DFT results

We ran PBEsol ΔSCF on r2SCAN+rVV10 geometries on a surface Ge atom (bonded to 3 Ge, and to O of the adsorbate; 0.6 Å below the adsorbate-free surface's top heavy atom) beside intact adsorbed acetone on bare Ge(100) in the p(2×2) buckled-dimer reconstruction (coverage = 0.78/nm2) (remark: a 3p hole stands in for the 3d one) and found that its core-level Ge 3d5/2 binding energy (from the vacuum level of the adsorbate-free surface, calibrated to one measured line) is 33.92 eV and its core-level Ge 3d5/2 binding-energy shift (relative to the substrate's own line) is 0.09 eV.